{"compound": "L12 trinickel silicide", "system": "pressure: 1.5 GPa", "method": "DFT-PBEsol", "cell parameter a [Å]": 3.454, "mass density [g/cc]": 8.228, "average distance from each atom to its closest neighbor [Å]": 2.442, "minimum distance from Ni to its nearest neighbors [Å]": 2.442, "distance from nickel to the furthest atom in its first coordination sphere [Å]": 2.442, "volume change [%]": -0.616, "observed": "Ni3Si (Pm-3m) at ambient pressure: density 7.91 g/cm³ (X-ray); Ni3Si (β1, L1_2, Pm-3m) at ambient pressure: a = 3.505 Å (phase stable below 1040 C)"}